Calculated properties

KNa2CoO4 (I-42m)
functional: r2SCAN+U
NN Co–O separation: 1.73 Å
NN Na–O separation: 2.31 Å
NN K–O separation: 2.70 Å

Na2SrNp2O7 (I4/mmm)
functional: r2SCAN shifted to the HSE06 gap
ordinary refractive index at 589 nm: 2.07
c-axis refractive index at 589 nm: 2.03

Mn8Zr3Sc (Cm)
functional: r2SCAN
E_f: -0.14 eV atom⁻¹

Y8Si3Te4S (R-3m)
functional: r2SCAN+rVV10
Y-4d N(E_F) per eV per Y atom: 0.45
Si-3p N(E_F) per eV per Si atom: 0.089
Te-5s N(E_F) per eV per Te atom: 0.002
Te-5p N(E_F) per eV per Te atom: 0.066
S-3p N(E_F) per eV per S atom: 0.034

Sn3BrF5 (P21/c)
functional: r2SCAN
density ρ: 5.01 g cm⁻³

Sc3Sb2Se (Immm)
functional: r2SCAN
maximum ρλ over the transport axes: 23.0 ×10⁻¹⁶ Ω m²

Pt5Ge (C2/m)
functional: r2SCAN
Im ε_inter at ħω = 3 eV: 12
Im ε_inter at ħω = 5 eV: 7.9

Y3Bi2P (P-3m1)
functional: r2SCAN+rVV10
remark: metallic, and in good metals electrons carry most of the heat
bulk/shear modulus ratio: 1.65
longitudinal sound velocity v_L: 4.22 km s⁻¹
transverse elastic wave velocity v_t: 2.44 km s⁻¹
average speed of sound: 2.71 km s⁻¹
θ_D: 266 K
amorphous limit of the lattice thermal conductivity: 0.55 W m⁻¹ K⁻¹

CaSiF6·2H2O (P2_1/c)
functional: r2SCAN
density-of-states mass of conduction electrons: 0.58 m₀
effective density of states in the conduction band at 300 K: 1.1e+19 cm⁻³
energy separation between the two lowest conduction bands: 1.14 eV
hole effective mass m_h*: 46 m₀
m_dh*: 25 m₀
effective density of states in the valence band at 300 K: 3.1e+21 cm⁻³

Zr3Te4 (P63/m)
functional: HSE06
calculated band gap: 0.00 eV

FeMn2B2 (Cmmm)
functional: r2SCAN
shortest B–B distance: 1.77 Å
NN Fe–B separation: 2.17 Å
NN Mn–B separation: 2.17 Å

In2AuPt2MgLa3 (Amm2)
functional: r2SCAN
Im ε_inter at ħω = 3 eV: 10
Im ε_inter at ħω = 5 eV: 7.6

GeB3 (Imma)
functional: r2SCAN
Ge 4s PDOS per atom integrated over occupied states: 1.2
centroid of the occupied Ge 4s PDOS (E_VBM = 0): -8.14 eV
Ge 4p PDOS per atom integrated over occupied states: 2.4
centroid of the occupied Ge 4p PDOS (E_VBM = 0): -2.83 eV
B 2p PDOS per atom integrated over occupied states: 2.4
centroid of the occupied B 2p PDOS (E_VBM = 0): -4.58 eV

BaMgPdGa2 (Imm2)
functional: r2SCAN
G: 23.0 GPa
Young's modulus E: 60.7 GPa
transverse contraction ratio: 0.32
density ρ: 5.92 g cm⁻³
bulk modulus: 56.3 GPa
Ranganathan–Ostoja-Starzewski anisotropy index: 0.68

Al4Ir2Fe (R-3m)
functional: r2SCAN
principal component of the electric field gradient at the iron site: -6.94 ×10²¹ V/m²
EFG asymmetry (Fe): 0.00

Bi2GaCa (P4/mmm)
functional: r2SCAN+rVV10
Ga quadrupolar coupling magnitude: 9.92 MHz
Ga NQR frequency ν_NQR (highest line): 4.96 MHz
principal component of the electric field gradient at the bismuth site: 53.8 ×10²¹ V/m²
EFG asymmetry (Bi): 0.71
Bi quadrupolar coupling magnitude: 549 MHz
Bi NQR frequency ν_NQR (highest line): 87.7 MHz